At the r²SCAN level, Cd9InSb2 (space group P-3m1) shows a mass density of 7.868 g/cm^3, a mean nearest-neighbour distance of 3.002 Å, a cell parameter a of 7.006 Å, a unit-cell edge length c of 6.802 Å and an average Cd-site bond length (12 nearest neighbors) of 3.271 Å.
At the r²SCAN level, In3Al2P3As2 (space group Imm2) shows a mass density of 4.346 g/cm^3, a mean nearest-neighbour distance of 2.481 Å, a cell parameter a of 4.106 Å, a unit-cell edge length b of 4.106 Å, a unit-cell edge length c of 29.07 Å and an average Al-site bond length (4 nearest neighbors) of 2.437 Å.
According to r²SCAN, LaRh2Si2C (space group I4/mmm) has a mass density of 7.034 g/cm^3, a mean nearest-neighbour distance of 2.153 Å, a cell parameter a of 4.028 Å, a unit-cell edge length c of 12.01 Å and an average C-site bond length (2 nearest neighbors) of 1.787 Å.
According to r²SCAN, RuRh5 (space group Cmmm) has a mass density of 12.46 g/cm^3, a mean nearest-neighbour distance of 2.663 Å, a cell parameter a of 3.792 Å, a unit-cell edge length b of 11.40 Å, a unit-cell edge length c of 3.797 Å and an average Rh-site bond length (12 nearest neighbors) of 2.687 Å.
According to r²SCAN, NbZr4TiN6 (space group P4mm) has a mass density of 7.114 g/cm^3, a mean nearest-neighbour distance of 2.192 Å, a cell parameter a of 3.189 Å, a unit-cell edge length c of 13.53 Å and an average Nb-site bond length (6 nearest neighbors) of 2.243 Å.
According to r²SCAN, PtO (space group P42/mmc) has a mass density of 13.52 g/cm^3, a mean nearest-neighbour distance of 2.050 Å, a cell parameter a of 3.130 Å and an average Pt-site bond length (4 nearest neighbors) of 2.050 Å. Experiment gives it a density of 14.1 g/cm³ and a = 3.046, c = 5.348 Å (tetragonal, PtS type).
At the r²SCAN level, Zn2AsI (space group I-42d) shows a mass density of 5.057 g/cm^3, a mean nearest-neighbour distance of 2.504 Å, a cell parameter a of 6.039 Å, a unit-cell edge length c of 11.98 Å and a mean I–neighbor distance (4 nearest neighbors) of 2.895 Å.
At the r²SCAN level, LiTlMoF6 (space group P312) shows a mass density of 4.712 g/cm^3, a mean nearest-neighbour distance of 2.062 Å, a cell parameter a of 5.321 Å, a unit-cell edge length c of 6.053 Å and an average Mo-site bond length (6 nearest neighbors) of 1.964 Å.
According to r²SCAN, RhZn2Ga (space group P4/mmm) has a mass density of 9.178 g/cm^3, a mean nearest-neighbour distance of 2.655 Å, a cell parameter a of 3.755 Å, a unit-cell edge length c of 3.893 Å and an average Zn-site bond length (12 nearest neighbors) of 2.688 Å.
According to PBEsol, Nb2S5 (space group Fdd2) (remark: doubtful) has a mass density of 2.945 g/cm^3.
According to r²SCAN, RhCo4 (space group R-3m) has a mass density of 9.674 g/cm^3, a mean nearest-neighbour distance of 2.491 Å, a cell parameter a of 2.557 Å, a unit-cell edge length c of 30.81 Å and an average Rh-site bond length (12 nearest neighbors) of 2.581 Å.
At the r²SCAN level, Co4NiPtGa6 (space group I4/mmm) shows a mass density of 10.32 g/cm^3, a mean nearest-neighbour distance of 2.492 Å, a cell parameter a of 3.883 Å, a unit-cell edge length c of 19.39 Å, a mean Ni–neighbor distance (14 nearest neighbors) of 2.766 Å and a mean Pt–neighbor distance (14 nearest neighbors) of 2.770 Å.